| compound | system | functional | result |
|---|---|---|---|
| gaseous RhH(acac)(OH) | acac: acetylacetonate | ωB97X-D3(BJ) | total dipole moment 4.37 D |
| reaction Ni(tmeda)Cl2(g) + 5/2 SiH3N(CH3)2(g) → NiSi2(s) + tmeda(g) + 1/2 SiCl4(g) + 5/2 CH3NCH2(g) + 5 H2(g) | tmeda: tetramethylethylenediamine | CCSD(T) with measured sublimation enthalpies and rev-vdW-DF2's formation energy of the solid | enthalpy of reaction at 298 K 1.71 eV |